First-principles data

crystal & symmetry & method & result \\
\hline
HfMnAu6 & C2/m & r2SCAN & absolute value of the spin moment μS at the Mn site (SOC included) 4.35 μB; total spin magnetic moment with spin-orbit coupling 4.39 μB per formula unit \\
Ba2CuO2I2 & I4/mmm & r²SCAN+rVV10 & absolute value of the spin moment μS at the Cu site (SOC included) 0.48 μB \\
Li3PaPu2Te6 & C2/m & r²SCAN+rVV10 & absolute value of the spin moment μS at the Pa site (SOC included) 1.08 μB; absolute value of the spin moment μS at the Pu site (SOC included) 4.99 μB; total spin magnetic moment with spin-orbit coupling 11.62 μB per formula unit \\
LiFeWO4Cl & P21/m & r²SCAN+U & absolute value of the spin moment μS at the Fe site (SOC included) 3.40 μB \\
Cs2SrEuBi2 & P-4m2 & r²SCAN+rVV10 & absolute value of the spin moment μS at the Eu site (SOC included) 6.94 μB \\
K3Ac3PuSe8 & R-3m & r²SCAN+rVV10 & absolute value of the spin moment μS at the Pu site (SOC included) 3.99 μB \\
Ag2MnSnTe4 & I-42m & r²SCAN+rVV10 & absolute value of the spin moment μS at the Mn site (SOC included) 4.35 μB \\
AmMoO4 & C2/c & r²SCAN+U & absolute value of the spin moment μS at the Am site (SOC included) 5.27 μB; absolute value of the spin moment μS at the Mo site (SOC included) 0.57 μB; total spin magnetic moment with spin-orbit coupling 6.84 μB per formula unit \\
Rb4AmO4 & C2/m & r2SCAN & absolute value of the spin moment μS at the Am site (SOC included) 4.42 μB; total spin magnetic moment with spin-orbit coupling 4.83 μB per formula unit \\
Y2In3UTe6 & C2/m & r²SCAN+rVV10 & absolute value of the spin moment μS at the U site (SOC included) 2.61 μB \\
FePdSbO6 & P-31c & r²SCAN+U & absolute value of the spin moment μS at the Fe site (SOC included) 4.05 μB \\
Sc4HfCo5 & P4/mmm & r2SCAN & absolute value of the spin moment μS at the Sc site (SOC included) 0.37 μB; absolute value of the spin moment μS at the Hf site (SOC included) 0.26 μB; absolute value of the spin moment μS at the Co site (SOC included) 1.15 μB; total spin magnetic moment with spin-orbit coupling 1.72 μB per formula unit \\
LaZrSn & P4/nmm & r2SCAN & absolute value of the spin moment μS at the La site (SOC included) 0.19 μB; absolute value of the spin moment μS at the Zr site (SOC included) 0.60 μB; total spin magnetic moment with spin-orbit coupling 0.37 μB per formula unit \\
Rb2WBr6 & C2/m & r²SCAN+U+rVV10 & absolute value of the spin moment μS at the W site (SOC included) 1.36 μB \\
Hf5Zr5Sb6 & Amm2 & r2SCAN & absolute value of the spin moment μS at the Zr site (SOC included) 0.20 μB; total spin magnetic moment with spin-orbit coupling 2.02 μB per formula unit \\
LiPbTiF6 & Cc & r²SCAN+U & absolute value of the spin moment μS at the Ti site (SOC included) 0.71 μB; total spin magnetic moment with spin-orbit coupling 1.00 μB per formula unit \\
Co2Ni7Pt2 & C2/m & r2SCAN & absolute value of the spin moment μS at the Co site (SOC included) 2.05 μB; absolute value of the spin moment μS at the Ni site (SOC included) 0.82 μB; absolute value of the spin moment μS at the Pt site (SOC included) 0.33 μB; total spin magnetic moment with spin-orbit coupling 9.73 μB per formula unit \\
K2NiSnO4 & C2 & r²SCAN+U & absolute value of the spin moment μS at the Ni site (SOC included) 1.65 μB; total spin magnetic moment with spin-orbit coupling 2.00 μB per formula unit \\
TiPtP & Pnma & r2SCAN & absolute value of the spin moment μS at the Ti site (SOC included) 0.57 μB \\
Sr2PtNpO6 & C2/m & r2SCAN & absolute value of the spin moment μS at the Np site (SOC included) 0.91 μB \\
Mg4HfAu5 & P4/mmm & r2SCAN & absolute value of the spin moment μS at the Hf site (SOC included) 0.30 μB; total spin magnetic moment with spin-orbit coupling 0.54 μB per formula unit \\
Cs3Sb2 & C2/c & r²SCAN+rVV10 & absolute value of the spin moment μS at the Sb site (SOC included) 0.13 μB; total spin magnetic moment with spin-orbit coupling 0.90 μB per formula unit \\
RbNp2F8 & C2/m & r2SCAN & absolute value of the spin moment μS at the Np site (SOC included) 2.93 μB; total spin magnetic moment with spin-orbit coupling 6.74 μB per formula unit \\
Ba2InHfO6 & Fm-3m & r2SCAN & absolute value of the spin moment μS at the O site (SOC included) 0.17 μB; total spin magnetic moment with spin-orbit coupling 0.99 μB per formula unit \\